DFT results

DFT (r2SCAN) run on Pt3Zn/4H-SiC (0001) finished: interface energy E_int = 0.01 J m⁻²
DFT (r2SCAN) run on NbC on β-Ga2O3(001) finished: interface energy E_int = 1.42 J m⁻²
DFT (r2SCAN) run on LaIr5/BP (110) finished: interface energy E_int = 0.55 J m⁻²
DFT (r2SCAN) run on YCu5 on Si(111) finished: interface energy E_int = 0.44 J m⁻²
DFT (r2SCAN) run on YRh2/AlGaN2 (0001) finished: interface energy E_int = 0.92 J m⁻²
DFT (r2SCAN) run on Pt2Si/InAs (110) finished: interface energy E_int = 1.03 J m⁻²
DFT (r2SCAN) run on Zn/AlP (110) finished: interface energy E_int = 0.89 J m⁻²
DFT (r2SCAN) run on Zr5Si3/Si (111), with interfacial Sn finished: interface energy E_int = 0.96 J m⁻²
DFT (r2SCAN) run on WC on Ga2AsSb(001) finished: interface energy E_int = 2.57 J m⁻²
DFT (r2SCAN) run on Ni2Si/Si (001), with interfacial Ba finished: interface energy E_int = 1.09 J m⁻²
DFT (r2SCAN) run on LaIr5 on ZnO(000-1) finished: interface energy E_int = -0.67 J m⁻²
DFT (r2SCAN) run on Sm/ZnS (110) finished: interface energy E_int = -3.90 J m⁻²
DFT (r2SCAN) run on Co2Si on Si(111), with segregated Pt finished: interface energy E_int = -0.24 J m⁻²
DFT (r2SCAN) run on Mo/AlN (0001) finished: interface energy E_int = 2.92 J m⁻²
DFT (r2SCAN) run on Pt3Pb on AlP(001) finished: interface energy E_int = -0.63 J m⁻²
DFT (r2SCAN) run on LaSn3/ZnO (0001) finished: interface energy E_int = -1.11 J m⁻²
DFT (r2SCAN) run on Hf2Au on O-terminated diamond(001) finished: interface energy E_int = -5.40 J m⁻²
DFT (r2SCAN) run on OsO2/AlN (0001) finished: interface energy E_int = -4.02 J m⁻²
DFT (r2SCAN) run on Au3Cu/AlGaN2 (10-10) finished: interface energy E_int = 1.68 J m⁻²
DFT (r2SCAN) run on TiCu on O-terminated diamond(111) finished: interface energy E_int = -6.91 J m⁻²
DFT (r2SCAN) run on VSi2/ZnSe (001) finished: interface energy E_int = 1.76 J m⁻²
DFT (r2SCAN) run on IrTe2/4H-SiC (0001) finished: interface energy E_int = 1.03 J m⁻²
DFT (r2SCAN) run on ScIr2 on SiGe(001) finished: interface energy E_int = -0.31 J m⁻²
DFT (r2SCAN) run on Hf2Ni/GaSb (110) finished: interface energy E_int = 0.12 J m⁻²
DFT (r2SCAN) run on HfPd3/AlN (000-1) finished: interface energy E_int = 2.17 J m⁻²
DFT (r2SCAN) run on AuPb2/3C-SiC (001) finished: interface energy E_int = 1.39 J m⁻²
DFT (r2SCAN) run on C49-TiSi2/Si (110) finished: interface energy E_int = 1.40 J m⁻²
DFT (r2SCAN) run on Mg/AlGaSb2 (001) finished: interface energy E_int = 0.12 J m⁻²
DFT (r2SCAN) run on ScRu/c-BN (110) finished: interface energy E_int = 2.78 J m⁻²
DFT (r2SCAN) run on YSi/AlN (0001) finished: interface energy E_int = 1.94 J m⁻²
DFT (r2SCAN) run on MgIn on GaN(0001) finished: interface energy E_int = 1.24 J m⁻²
DFT (r2SCAN) run on CaGe2/F-terminated diamond (111) finished: interface energy E_int = -5.67 J m⁻²